When SiO2 (P3121) (α-quartz structure, in compression along [10-10], other stresses relaxed) is calculated with r2SCAN meta-GGA, the distance between the Si-O neighbours that the load stretches most (at 10% compressive strain) is 1.618 Å, the distance between the Si-O neighbours that the load stretches most (at 12% compressive strain) is 1.619 Å, the distance between the Si-O neighbours that the load stretches most (at 14% compressive strain) is 1.619 Å, the distance between the Si-O neighbours that the load stretches most (at 16% compressive strain) is 1.619 Å, the distance between the Si-O neighbours that the load stretches most (at 18% compressive strain) is 1.620 Å and the distance between the Si-O neighbours that the load stretches most (at 20% compressive strain) is 1.622 Å.